Calculated properties

Calculations on Nb4S3Se2Te3 [Pm, No. 6] with rev-vdW-DF2 yield a V/N of 23.4 Å^3/atom. With PBE, we obtain for the niobium tungsten chromium nitride NbWCr2N2 [P4/nmm, No. 129] a unit-cell parameter a of 2.998 Å, a c lattice constant of 14.68 Å, a mass density of 10.29 g/cc, an average nearest-neighbor distance ⟨d_NN⟩ of 2.065 Å and a shortest nearest-neighbor distance of 1.979 Å. Calculations on Pt substituting for Ag (site 1 of 2) in 4H-Ag [P63/mmc] (25% Pt) with TPSS yield a density of states N(E) averaged over approximately E_F ± 0.4 eV of 0.336 states/eV per atom. Calculations on the titanium niobium carbide Ti3NbC2 [Imm2, No. 44] with PBEsol yield a formation energy from the elements of -0.66 eV per atom.